Calculations on Cd1 Pb2 S1 Se2 in Cmc2₁ with PBEsol yield a Hill shear modulus of 19.73 GPa, a VRH Young's modulus of 50.62 GPa, a maximum zone-centre phonon frequency ω_max of the modelled cell of 244.0 cm⁻¹, an isotropic Poisson ratio (VRH) of 0.283, a longitudinal sound speed in the polycrystalline material of 2.968 km s⁻¹ and a polycrystalline shear wave velocity of 1.633 km s⁻¹. With r2SCAN, we obtain for Nb2CrCu in Fm-3m a calculated density of 8.394 g/cm3, a ⟨dNN⟩ of 2.685 Å, an a-axis length of 6.201 Å and a mean bond length between the Cu site and its 8 nearest neighbours of 2.685 Å. With r²SCAN+SOC, we obtain for Ge1 Nb2 Si7 W2 in I4mm a density of electronic states g(E) within roughly 0.4 eV on either side of the Fermi level of 0.228 states/eV per atom. Calculations on Cu1 Ti1 in Pmma with PBEsol yield a density of electronic states g(E) within roughly 0.2 eV on either side of the Fermi level of 1.066 states/eV per atom, an average band velocity magnitude at EF of 2.836 10⁵ m/s, a spin polarization near EF of 1.41 %, a Hill shear modulus of 48.28 GPa, a VRH Young's modulus of 130.1 GPa and a largest single-site spin moment (m_max) of 0.184 Bohr magnetons. In the lab, Cu1 Ti1 (amorphous) shows a Young's modulus of 98.6 GPa. With PBEsol, we obtain for Ge1 Mo1 Si1 in Cmmm a compression modulus of 199 GPa. With r2SCAN, we obtain for C1 N1 Rb1 in Pmmn a conduction-band effective mass of 1.18 mₑ. With GW (G₀W₀@r²SCAN), we obtain for CaPbF₆ (calcium hexafluoroplumbate(IV)) in Fm3̄m (pressurized to 6 GPa) a calculated band-gap energy of 8.08 eV. Calculations on Ta2AuAl in P4/mmm with rVV10 yield a V/N of 17.5 Å3/atom.